Simulation summary

Task: estimate the DD-RSH-CAM with spin-orbit coupling result for MgGeO3 (space group R-3c).
Answer: calculated energy by which the lowest direct gap exceeds the band gap with the DD-RSH-CAM functional 0.00 eV

Q: What does r2SCAN give for TiNbCrMnNi (space group P1, triclinic)?
A: The theoretical density is 7.08 g/cc, the energy above the convex hull of competing phases is 72 meV per atom, the cohesion energy is 4.60 eV atom⁻¹ and the N(EF) is 0.78 per eV per atom.